{"formula": "WO2Cl2 + Si2H6 → WO2(SiH3)Cl + SiH3Cl (silylation, gas phase)", "xc": "PBE0-D3(BJ)//ωB97X-D3(BJ)", "remark": "not checked against measurements; DFT didn't confirm the whole path; part of the path wasn't followed, so the barrier may be higher", "singlet TS enthalpy at 298 K with respect to the isolated reactants [kJ/mol]": 130.3}
{"formula": "the gas-phase ligand exchange TaI5 + AlH3 → TaHI4 + AlH2I", "xc": "CCSD(T)//ωB97X-D3(BJ)", "remark": "not checked against measurements; its basis overbinds saddles with such heavy atoms, so the barrier is probably too low", "enthalpy change at 298 K from the separated reactants to the singlet activated complex of step 2 of 2 [kJ/mol]": -104.4}
{"formula": "gas-phase protolysis Ru(EtCp)(dmpd) + HCl → Ru(EtCp)Cl + Hdmpd", "case": "Hdmpd: 2,4-dimethyl-1,3-pentadiene, dmpd: 2,4-dimethylpentadienyl", "xc": "PBE0-D3(BJ)//ωB97X-D3(BJ)", "remark": "the same calculation in ωB97M-V missed its lab check on activation energies", "enthalpy change at 298 K from the separated reactants to the singlet activated complex of step 2 of 2 [kJ/mol]": 45.9}
{"formula": "the gas-phase oxidative addition Ir(EtCp) + CH4 → IrH(EtCp)(CH3)", "xc": "ωB97M-V//ωB97X-D3(BJ)", "remark": "this method missed its lab check on activation energies; strong spin-orbit coupling is left out", "enthalpy change at 298 K from the separated reactants to the singlet activated complex of step 2 of 2 [kJ/mol]": -50.6}
{"formula": "gas-phase ligand exchange Ir(acac)(CO)2 + Al(CH3)2Cl → IrCl(CO)2 + Al(acac)(CH3)2", "case": "acac: acetylacetonate", "xc": "r²SCAN-D4//ωB97X-D3(BJ)", "remark": "not checked against measurements", "enthalpy change at 298 K from the separated reactants to the singlet activated complex of step 1 of 2 [kJ/mol]": -45.6}
{"formula": "ligand redistribution WF6(g) + BH3(g) → WHF5(g) + BH2F(g)", "xc": "r²SCAN-D4//ωB97X-D3(BJ)", "remark": "not checked against measurements", "enthalpy change at 298 K from the separated reactants to the singlet activated complex of step 1 of 2 [kJ/mol]": 22.3}
{"formula": "ligand redistribution MoF6(g) + BCl3(g) → MoClF5(g) + BCl2F(g)", "xc": "r²SCAN-D4//ωB97X-D3(BJ)", "remark": "not checked against measurements", "enthalpy change at 298 K from the separated reactants to the singlet activated complex of step 1 of 2 [kJ/mol]": 61.6}
{"formula": "gas-phase reaction SiCl3(CH2CH2CH3) + Si(NH2)4 → Si(NH2)3(NHSiCl2(CH2CH2CH3)) + HCl", "case": "second reactant: a molecular model of an amino group; surface modeled: silicon nitride", "xc": "ωB97M-V//ωB97X-D3(BJ)", "remark": "not checked against measurements", "enthalpy change at 298 K from the separated reactants to the singlet activated complex of step 1 of 2 [kJ/mol]": 22.9}
{"formula": "ligand redistribution MoO2F2(g) + AlH(CH3)2(g) → MoH(O)2F(g) + Al(CH3)2F(g)", "xc": "ωB97M-V//ωB97X-D3(BJ)", "remark": "not checked against measurements", "enthalpy change at 298 K from the separated reactants to the singlet activated complex of step 2 of 2 [kJ/mol]": -119.5}
{"formula": "gas-phase ligand exchange Ru(EtCp)(dmpd) + Al(CH3)3 → Ru(EtCp)(CH3) + Al(dmpd)(CH3)2", "case": "dmpd: 2,4-dimethylpentadienyl", "xc": "ωB97M-V//ωB97X-D3(BJ)", "remark": "not checked against measurements", "enthalpy change at 298 K from the separated reactants to the singlet activated complex of step 1 of 2 [kJ/mol]": 68.3}
{"formula": "the gas-phase ligand exchange WF6 + BCl3 → WClF5 + BCl2F", "xc": "ωB97M-V//ωB97X-D3(BJ)", "remark": "not checked against measurements", "enthalpy change at 298 K from the separated reactants to the singlet activated complex of step 2 of 2 [kJ/mol]": 59.2}
{"formula": "the gas-phase protolysis PtCl2(CO)2 + CH3OH → Pt(CH3O)Cl(CO)2 + HCl", "xc": "PW6B95-D3(BJ)//ωB97X-D3(BJ)", "remark": "the same calculation in ωB97M-V missed its lab check on activation energies; one step's saddle wasn't found in DFT", "enthalpy change at 298 K from the separated reactants to the singlet activated complex of step 1 of 2 [kJ/mol]": 96.3}
{"formula": "gas-phase ligand exchange Ru(Me-amd)2(CO)2 + Si2H6 → RuH(Me-amd)(CO)2 + CH3NC(CH3)N(CH3)SiH2SiH3", "case": "Me-amd: N,N'-dimethylacetamidinate", "xc": "r²SCAN-D4//ωB97X-D3(BJ)", "remark": "not checked against measurements", "enthalpy change at 298 K from the separated reactants to the singlet activated complex of step 2 of 2 [kJ/mol]": 69.1}
{"formula": "the gas-phase abstraction CoCl2 + CH3 → CoCl + CH3Cl", "xc": "r²SCAN-D4//ωB97X-D3(BJ)", "remark": "the same calculation in ωB97M-V missed its lab check on activation energies; the saddle lies below the separated products; part of the path wasn't followed, so the barrier may be higher", "transition-state enthalpy at 298 K (relative to the separated reactants, triplet path) [kJ/mol]": -16.4}
{"formula": "gas-phase reaction Hf(CH3O)3Cp + Si(NH2)4 → Hf(CH3O)3(NH2) + Si(NH2)3(cyclo[CHCHCHCHCH])", "case": "second reactant: a molecular model of an amino group; surface modeled: silicon nitride", "xc": "ωB97M-V//ωB97X-D3(BJ)", "remark": "not checked against measurements; another of the model's groups binds in the highest saddle, which may lie too low", "enthalpy change at 298 K from the separated reactants to the singlet activated complex of step 1 of 2 [kJ/mol]": 84.0}
{"formula": "gas-phase ligand exchange Pt(MeCp)(CH3)3 + Al(CH3)2Cl → Pt(MeCp)(CH3)2Cl + Al(CH3)3", "xc": "PW6B95-D3(BJ)//ωB97X-D3(BJ)", "remark": "not checked against measurements", "enthalpy change at 298 K from the separated reactants to the singlet activated complex of step 1 of 2 [kJ/mol]": 43.7}
{"formula": "the gas-phase ligand exchange BBr3 + BH3 → BHBr2 + BH2Br", "xc": "PBE0-D3(BJ)//ωB97X-D3(BJ)", "remark": "not checked against measurements", "enthalpy change at 298 K from the separated reactants to the singlet activated complex of step 2 of 2 [kJ/mol]": -34.4}
{"formula": "the gas-phase reaction Zr(N(CH3)2)4 + cyclo[NHSiH2NHSiH2] → Zr(NHSiH2NHSiH2N(CH3)2)(N(CH3)2)3", "case": "second reactant: a molecular model of a silazane ring of two Si; surface modeled: silicon nitride", "xc": "r²SCAN-D4//ωB97X-D3(BJ)", "remark": "not checked against measurements; a structure keeps a stray imaginary mode", "enthalpy change at 298 K from the separated reactants to the singlet activated complex of step 2 of 2 [kJ/mol]": -68.0}
{"formula": "gas-phase ligand exchange Pt(acac)2 + Al(CH3)3 → Pt(acac)(CH3) + Al(acac)(CH3)2", "case": "acac: acetylacetonate", "xc": "PBE0-D3(BJ)//ωB97X-D3(BJ)", "remark": "not checked against measurements; DFT didn't confirm the whole path; part of the path wasn't followed, so the barrier may be higher", "singlet TS enthalpy at 298 K with respect to the isolated reactants [kJ/mol]": -15.7}
{"formula": "gas-phase ligand exchange Hf(N(CH3)2)4 + BH3 → HfH(N(CH3)2)3 + BH2N(CH3)2", "xc": "ωB97M-V//ωB97X-D3(BJ)", "remark": "not checked against measurements", "enthalpy change at 298 K from the separated reactants to the singlet activated complex of step 2 of 2 [kJ/mol]": -108.4}
{"formula": "the gas-phase ligand exchange Ir(acac)(CO)2 + SiH3N(CH3)2 → Ir(N(CH3)2)(CO)2 + SiH3OC(CH3)(CHC(CH3)(O))", "case": "acac: acetylacetonate", "xc": "r²SCAN-D4//ωB97X-D3(BJ)", "remark": "not checked against measurements; a far lower saddle may exist", "enthalpy change at 298 K from the separated reactants to the singlet activated complex of step 2 of 2 [kJ/mol]": 71.4}
{"formula": "gas-phase silylation Ir(acac)(CO)2 + SiH4 → Ir(SiH3)(CO)2 + Hacac", "case": "Hacac: acetylacetone (enol), acac: acetylacetonate", "xc": "r²SCAN-D4//ωB97X-D3(BJ)", "remark": "not checked against measurements", "enthalpy change at 298 K from the separated reactants to the singlet activated complex of step 2 of 2 [kJ/mol]": 100.6}
{"formula": "gas-phase oxidative addition Rh(MeCp) + SiH2Cl2 → Rh(SiH2Cl)(MeCp)Cl", "xc": "ωB97M-V//ωB97X-D3(BJ)", "remark": "this method missed its lab check on activation energies", "enthalpy change at 298 K from the separated reactants to the singlet activated complex of step 2 of 2 [kJ/mol]": -121.5}
{"formula": "ligand redistribution Rh(CH2CHCH2)3(g) + AlH3(g) → RhH(CH2CHCH2)2(g) + AlH2(CH2CHCH2)(g)", "xc": "r²SCAN-D4//ωB97X-D3(BJ)", "remark": "not checked against measurements; one step's saddle wasn't found in DFT", "enthalpy change at 298 K from the separated reactants to the singlet activated complex of step 1 of 2 [kJ/mol]": -23.7}
{"formula": "ligand redistribution MoOCl4(g) + AlH3(g) → MoH(O)Cl3(g) + AlH2Cl(g)", "xc": "PW6B95-D3(BJ)//ωB97X-D3(BJ) (ωB97X-V for some structures)", "remark": "not checked against measurements", "enthalpy change at 298 K from the separated reactants to the singlet activated complex of step 2 of 2 [kJ/mol]": -96.8}
{"formula": "ligand redistribution Ni(CH2CHCH2)2(g) + AlH3(g) → NiH(CH2CHCH2)(g) + AlH2(CH2CHCH2)(g)", "xc": "ωB97M-V//ωB97X-D3(BJ)", "remark": "not checked against measurements", "enthalpy change at 298 K from the separated reactants to the singlet activated complex of step 2 of 2 [kJ/mol]": -97.4}
{"formula": "the gas-phase ligand exchange MoOCl3 + BH3 → MoH(O)Cl2 + BH2Cl", "xc": "PBE0-D3(BJ)//ωB97X-D3(BJ)", "remark": "not checked against measurements", "transition-state enthalpy at 298 K (relative to the separated reactants, doublet path, step 2 of 2) [kJ/mol]": -83.8}
{"formula": "gas-phase ligand exchange CoCp2 + AlCl3 → CoCpCl + AlCpCl2", "xc": "PBE0-D3(BJ)//ωB97X-D3(BJ)", "remark": "not checked against measurements; spin-contaminated", "transition-state enthalpy at 298 K (relative to the separated reactants, doublet path, step 1 of 2) [kJ/mol]": -10.5}
{"formula": "gas-phase ligand exchange RuCp2 + AlCl3 → RuCpCl + AlCpCl2", "xc": "PBE0-D3(BJ)//ωB97X-D3(BJ)", "remark": "not checked against measurements", "enthalpy change at 298 K from the separated reactants to the singlet activated complex of step 1 of 2 [kJ/mol]": 57.3}
{"formula": "gas-phase protolysis Ru(C2H5)Cp(CO)2 + HCOOH → Ru(HCOO)Cp(CO)2 + C2H6", "xc": "r²SCAN-D4//ωB97X-D3(BJ)", "remark": "the same calculation in ωB97M-V missed its lab check on activation energies; one step's saddle wasn't found in DFT", "enthalpy change at 298 K from the separated reactants to the singlet activated complex of step 1 of 2 [kJ/mol]": 97.1}
{"formula": "the gas-phase ligand exchange SiHCl3 + Al(N(CH3)2)3 → SiCl3N(CH3)2 + AlH(N(CH3)2)2", "xc": "PW6B95-D3(BJ)//ωB97X-D3(BJ)", "remark": "not checked against measurements; part of the path wasn't followed, so the barrier may be higher; a far lower saddle may exist", "singlet TS enthalpy at 298 K with respect to the isolated reactants [kJ/mol]": 6.6}
{"formula": "ligand redistribution BBr3(g) + AlCl3(g) → BBr2Cl(g) + AlBrCl2(g)", "xc": "ωB97M-V//ωB97X-D3(BJ)", "remark": "not checked against measurements", "enthalpy change at 298 K from the separated reactants to the singlet activated complex of step 1 of 2 [kJ/mol]": -25.1}